Simulation summary

[HSE06 ΔSCF on r²SCAN geometries] a-In-Zn-O (cation ratio In:Zn = 1:5), Zn atom (neighbours O at 1.83, 1.86 and 1.95 Å; nearest metal Zn at 2.95 Å; 2.75 Å from the defect) at interstitial H (charge +1; as a hydroxyl; nearest metals Zn at 2.2 Å, Zn at 2.3 Å, Zn at 2.5 Å, Zn at 2.8 Å and Zn at 2.9 Å) (remark: not checked against measurements; a learned potential made the glass; without the cell's charged background, about 0.2 eV higher per unit of positive charge): Zn 2p core-level binding energy shift relative to the Zn average in the defect-free film = 0.92 eV
[LAK ΔSCF on r²SCAN geometries] amorphous Ga-Zn oxide (Ga:Zn = 1:2), Zn atom (neighbours O at 1.89, 1.92, 2.04 and 2.06 Å; nearest metal Zn at 2.51 Å; 1.93 Å from the defect) at an O vacancy (charge +2; the missing O was bonded to 1 Ga and 2 Zn; nearest metals Zn at 1.9 Å, Ga at 2.2 Å, Zn at 2.6 Å, Ga at 3.2 Å and Ga at 3.9 Å) (remark: not checked against measurements; a learned potential made the glass; includes a lasting rearrangement of the glass; without the cell's charged background, about 0.2 eV higher per unit of positive charge): Zn 2p core-level binding energy shift relative to the Zn average in the defect-free film = 0.53 eV
[HSE06 ΔSCF on r²SCAN geometries] a-In-Zn-O (cation ratio In:Zn = 1:2), Zn atom (neighbours O at 1.93, 1.95 and 1.98 Å; H at 1.87 Å; nearest metal Zn at 2.91 Å; 1.87 Å from the defect) at interstitial H (charge -1; as H on metal; nearest metals Zn at 1.9 Å, In at 1.9 Å, Zn at 1.9 Å, Zn at 3.2 Å and Zn at 3.2 Å) (remark: not checked against measurements; a learned potential made the glass; usually not the lowest form at this charge; includes a lasting rearrangement of the glass; without the cell's charged background, about 0.2 eV higher per unit of positive charge): Zn 2p core-level binding energy shift relative to the Zn average in the defect-free film = 0.22 eV